NdNiBi in F-43m was studied in LDA+U, where its volume equals 23.4 Å³/atom. Within DFT-PBEsol, monoclinic ordered Cs0.5K0.5IO3 in Pm, No. 6 (ε_biax = -0.75% in the (001) plane) is found to have a volume of 18.1 Å³/atom. TaTi3C2Ge2 in Pmm2 (+1.6% uniaxial strain along [001]) was studied in LAK, where its energy relative to the unstrained cell equals 2.306 meV/atom and its uniaxial stress, positive in tension equals 3.635 GPa. Within SevenNet-0 (machine-learned potential), Sc4PSe3 in I4/mmm is found to have a volume of 20.2 Å³/atom. Within PBEsol+SOC, Ta4Pt5Pd in P4/mmm (+4.5% uniaxial strain along [100]) (remark: doubtful) is found to have an energy relative to the unstrained cell of 25.81 meV/atom. Within DFT-PBEsol, Ta3AgAu2Zn6 in Cmmm (remark: without LO-TO splitting) is found to have a highest zone-center phonon frequency of 199 cm-1. Mo3S4 in R-3 (-2.25% uniaxial strain along [1-100], other dimensions held) was studied in DFT-r2SCAN, where its energy relative to the unstrained cell equals 4.120 meV/atom and its uniaxial stress, positive in tension equals -2.873 GPa. Within DFT-HSE06, tetragonal ordered Ca3Sn0.5Si0.5O in P4/mmm, No. 123 (P4/mmm ordering, 33% unlike pairs) is found to have an energy relative to the Fm-3m order of -4.048 meV/atom. Within PBEsol+DMFT, orthorhombic PdPt2AgO6 in Cmmm, No. 65 (ε_biax = +0.8% in the (001) plane) is found to have a largest lasting moment of a d shell in the paramagnet of 0.003 μB, a largest instantaneous moment of a d shell of 0.844 μB and a mass enhancement of the quasiparticles of 1.000. In2AlTeSe2 in Cm (-3% biaxial strain in the (001) plane, other dimensions held) was studied in rev-vdW-DF2, where its hole mass (harmonic mean over directions) equals 0.243 m_e, its energy relative to the unstrained cell equals 15.53 meV/atom and its mean in-plane stress, positive in tension equals -2.895 GPa. C8H6Se2 in P21/c (at 1.5 GPa) was studied in PET-OMat-S+D3(BJ) (machine-learned potential), where its volume equals 10.9 Å³/atom. hexagonal Pt2Al in P6_3/mmc, No. 194 was studied in PET-OMat-S (machine-learned potential), where its bulk modulus equals 199 GPa.